Within r²SCAN, TaRh2Pt3 in Fddd, #70 is found to have an ε1 at 633 nm of -8.7 and an absorptive part ε2 of the complex permittivity for 633 nm light of 25.
Within r²SCAN, Sc5PtAg4 in P4/mmm is found to have an ε1 at 633 nm of -2.9 and an absorptive part ε2 of the complex permittivity for 633 nm light of 6.5.
Within r²SCAN, YZrSi in P4/nmm is found to have an ε1 at 633 nm of 8.5 and an absorptive part ε2 of the complex permittivity for 633 nm light of 17.
Within r²SCAN, Pd5GeSi in P4/mmm, #123 is found to have an ε1 at 633 nm of -11 and an absorptive part ε2 of the complex permittivity for 633 nm light of 24.